## low-density a-InGaZnO4 (ρ = 5.53 g/cm³), In atom (neighbours O at 2.06, 2.08, 2.08 and 2.09 Å; nearest metal In at 3.16 Å; 2.26 Å from the defect) at an O vacancy (charge +2; the missing O was bonded to 1 In, 1 Ga and 1 Zn; nearest metals Ga at 2.0 Å, Zn at 2.1 Å, In at 2.3 Å, Ga at 2.6 Å and Ga at 3.3 Å)
LAK on r²SCAN geometries results
remark: such values missed their lab check, which had only other elements; a learned potential made the glass; includes a lasting rearrangement of the glass
quadrupole coupling constant C_Q of ¹¹⁵In: 299 MHz
EFG tensor asymmetry: 0.31

## non-crystalline In–Ga–Zn oxide with [In]:[Ga]:[Zn] = 2:1:1, In atom (bonded to 5 O; to 6 O without the defect; 2.68 Å from the defect) at an O vacancy (charge +2; the missing O was bonded to 1 In, 2 Ga and 1 Zn; nearest metals Ga at 2.1 Å, Ga at 2.2 Å, In at 2.7 Å, Ga at 3.0 Å and Zn at 3.1 Å)
LAK on r²SCAN geometries results
remark: such values missed their lab check, which had only other elements; a learned potential made the glass; includes a lasting rearrangement of the glass
quadrupole coupling constant C_Q of ¹¹⁵In: 263 MHz

## non-crystalline In–Ga–Zn oxide with [In]:[Ga]:[Zn] = 3:1:1, In atom (bonded to 6 O at 2.11 to 2.35 Å), quenched, defect-free, sample ID 3
r2SCAN meta-GGA results
remark: such values missed their lab check, which had only other elements; a learned potential made the glass
quadrupole coupling constant C_Q of ¹¹⁵In: 168 MHz
EFG tensor asymmetry: 0.69

## amorphous In-Ga oxide (In:Ga = 1:1), In atom (with a share of the trapped electrons; neighbours O at 2.08, 2.14 and 2.16 Å; nearest metal In at 2.73 Å; 2.53 Å from the defect) at interstitial H (charge -1; as a hydroxyl; nearest metals Ga at 2.3 Å, In at 2.5 Å, In at 2.8 Å, In at 3.1 Å and In at 3.4 Å)
HSE06 on r²SCAN geometries results
remark: such values missed their lab check, which had only other elements; a learned potential made the glass; metals trap two of the electrons, and in HSE06 such forms are almost never as stable as charge +1; includes a lasting rearrangement of the glass
quadrupole coupling constant C_Q of ¹¹⁵In: -466 MHz
EFG tensor asymmetry: 0.11

## am-In2O3, In atom (bonded to 6 O; 2.84 Å from the defect) at interstitial H (charge -1; as H on metal; nearest metals In at 1.9 Å, In at 2.0 Å, In at 2.8 Å, In at 2.8 Å and In at 3.1 Å)
HSE06 on r²SCAN geometries results
remark: such values missed their lab check, which had only other elements; a learned potential made the glass; usually not the lowest form at this charge; includes a lasting rearrangement of the glass
quadrupole coupling constant C_Q of ¹¹⁵In: 322 MHz

## amorphous In-Ga-Zn oxide (In:Ga:Zn = 3:1:2), In atom (bonded to 5 O; 2.77 Å from the defect) at interstitial H (charge +1; as a hydroxyl; nearest metals Zn at 2.5 Å, In at 2.5 Å, Zn at 2.7 Å, In at 2.8 Å and Ga at 3.5 Å)
HSE06 on r²SCAN geometries results
remark: such values missed their lab check, which had only other elements; a learned potential made the glass; includes a lasting rearrangement of the glass
quadrupole coupling constant C_Q of ¹¹⁵In: -414 MHz

## non-crystalline In–Ga–Zn oxide with [In]:[Ga]:[Zn] = 4:2:3, In atom (bonded to 4 O at 2.03 to 2.12 Å), quenched, defect-free, sample ID 3
r²SCAN with semicore states results
remark: such values missed their lab check, which had only other elements; a learned potential made the glass
quadrupole coupling constant C_Q of ¹¹⁵In: 369 MHz

## non-crystalline In–Ga–Zn oxide with [In]:[Ga]:[Zn] = 5:1:3, In atom (with a share of the trapped electrons; neighbours O at 2.20, 2.21, 2.23 and 2.23 Å; nearest metal In at 2.99 Å; 1.8 Å from the defect) at an O vacancy (charge 0; the missing O was bonded to 4 In; nearest metals In at 1.8 Å, In at 2.2 Å, In at 2.3 Å, In at 2.5 Å and In at 3.7 Å)
LAK on r²SCAN geometries results
remark: such values missed their lab check, which had only other elements; a learned potential made the glass
quadrupole coupling constant C_Q of ¹¹⁵In: -151 MHz
EFG tensor asymmetry: 0.54

## amorphous In-Ga oxide (In:Ga = 3:1), In atom (bonded to 6 O; 2.72 Å from the defect) at interstitial H (charge +1; as a hydroxyl; nearest metals In at 2.5 Å, In at 2.7 Å, In at 2.7 Å, Ga at 2.8 Å and Ga at 2.9 Å)
HSE06 on r²SCAN geometries results
remark: such values missed their lab check, which had only other elements; a learned potential made the glass; includes a lasting rearrangement of the glass
quadrupole coupling constant C_Q of ¹¹⁵In: 139 MHz

## non-crystalline In–Ga–Zn oxide with [In]:[Ga]:[Zn] = 1:1:2, In atom (bonded to 5 O; 3.47 Å from the defect) at an O vacancy holding one H (charge +1; as H on metal; the missing O was bonded to 1 In and 2 Zn; nearest metals Zn at 1.8 Å, Zn at 1.9 Å, In at 2.8 Å, Zn at 2.8 Å and Zn at 3.3 Å)
HSE06 on r²SCAN geometries results
remark: such values missed their lab check, which had only other elements; a learned potential made the glass
quadrupole coupling constant C_Q of ¹¹⁵In: 324 MHz